Simulation summary

Compound; Space group; Functional; Remark; Mixing energy relative to ScAl3O6 and ScIn3O6 in the Cm structure [meV atom⁻¹]
scandium aluminum indium oxide (ScAl2InO6); Cm, monoclinic; HSE06; doubtful: it includes the strain energy of another functional's geometry; 29.50